Task: estimate the HSE06 result for an erbium substitutional on lutetium (site 2 of 2) in Lu2ZnO4 [C2/m] (sublattice concentration 1/8).
Answer: theoretical ε(lowest unoccupied) − ε(highest occupied) 4.451 eV, total spin moment per cell 3 Bohr magnetons and largest local magnetic moment (spin contribution) 2.962 Bohr magnetons